First-principles data

PtIrCu2 (space group R3m) / optB88-vdW / volume: 14 Å³/atom